Calculated properties

[r²SCAN] Sr3InO in Pm-3m: crystallographic density Dx = 4.64 g/cm3, energy above the convex hull of competing phases = -13 meV/atom, crystal binding energy relative to isolated atoms = 3.59 eV/atom, density of states at the Fermi level = 0.36 per eV per atom
[PBEsol] La6Ir2Cu in P-31m: crystallographic density Dx = 7.26 g/cm3, energy above the convex hull of competing phases = 128 meV/atom, density of states at the Fermi level = 1.17 per eV per atom
[r²SCAN] Ti3N in R-3c: crystallographic density Dx = 4.76 g/cm3, energy above the convex hull of competing phases = 27 meV/atom, crystal binding energy relative to isolated atoms = 5.77 eV/atom, density of states at the Fermi level = 0.75 per eV per atom
[r2SCAN+rVV10] P-Ti3AlC: crystallographic density Dx = 4.21 g/cm3, energy above the convex hull of competing phases = -8 meV/atom, crystal binding energy relative to isolated atoms = 5.91 eV/atom, density of states at the Fermi level = 0.52 per eV per atom
[r2SCAN+rVV10] VWSe4 in Pmmn: crystallographic density Dx = 7.41 g/cm3, energy above the convex hull of competing phases = 35 meV/atom, crystal binding energy relative to isolated atoms = 4.72 eV/atom
[r²SCAN] Ba5In5O12 in P-1: crystallographic density Dx = 6.45 g/cm3, energy above the convex hull of competing phases = 76 meV/atom, crystal binding energy relative to isolated atoms = 4.78 eV/atom, density of states at the Fermi level = 0.08 per eV per atom
[r2SCAN+rVV10] Sc2(SeO3)(SeO4)(TeO3) in P21/c: crystallographic density Dx = 4.11 g/cm3, energy above the convex hull of competing phases = 32 meV/atom, crystal binding energy relative to isolated atoms = 4.92 eV/atom
[r²SCAN] CdAl4Sb4Te in Cm, no spin: crystallographic density Dx = 4.54 g/cm3, crystal binding energy relative to isolated atoms = 3.06 eV/atom
[r²SCAN] beta-K2SO4-type thallium selenate: crystallographic density Dx = 6.92 g/cm3, energy above the convex hull of competing phases = -53 meV/atom, crystal binding energy relative to isolated atoms = 3.49 eV/atom; vs expt.: density 7.043 g/cm³
[r2SCAN+U] Sc2Mo3O12 in Pbcn: crystallographic density Dx = 3.06 g/cm3, energy above the convex hull of competing phases = -63 meV/atom
[r²SCAN] CaAu3Sn2 in Pnma: crystallographic density Dx = 9.97 g/cm3, energy above the convex hull of competing phases = 57 meV/atom, crystal binding energy relative to isolated atoms = 3.56 eV/atom, density of states at the Fermi level = 0.39 per eV per atom
[r²SCAN] La3BiS6 in R-3: crystallographic density Dx = 4.57 g/cm3, energy above the convex hull of competing phases = 44 meV/atom, crystal binding energy relative to isolated atoms = 5.12 eV/atom